Calculated properties

Task: estimate the RPBE ΔSCF on r²SCAN+rVV10 geometries result for a surface Ni atom (bonded to H and 4 Si, and to Al of the adsorbate; 0.1 Å above the adsorbate-free surface's top heavy atom) beside reacted AlH3(NMe3) (split into C3H11AlN (on Ni and Si) and H (on Si)) on clean (010)-oriented NiSi surface (Pnma convention, b shorter than a and c) (coverage 0.89 per nm²) (remark: its lab check passed, but had no case like this; the thin slab distorts; the surface is metastable, as it has a lower form; its calibration, in a metal, may not carry over; other products may be lower).
Answer: core-level Ni 2p3/2 binding energy (from the Fermi level, calibrated to one measured line) 853.52 eV

Q: What does r²SCAN ΔSCF on r²SCAN+rVV10 geometries give for a surface Ni atom (bonded to 6 Al and 3 Ni, and to C of the adsorbate; 0.1 Å below the adsorbate-free surface's top heavy atom; one of 2 alike) beside reacted CF (split into C (on Al and Ni) and F (on Al)) on pristine NiAl(110) (coverage 1.08 per nm²) (remark: its lab check passed, but had no case like this; other products may be lower)?
A: The core-level Ni 2p3/2 binding energy (from the Fermi level, calibrated to one measured line) is 853.07 eV, the core-level Ni 2p3/2 binding-energy shift (relative to the substrate's own line) is 0.20 eV, the initial-state part of the Ni 2p3/2 shift (relative to the substrate's own line) is 0.32 eV and the final-state (screening) part of the Ni 2p3/2 shift (relative to the substrate's own line) is -0.12 eV.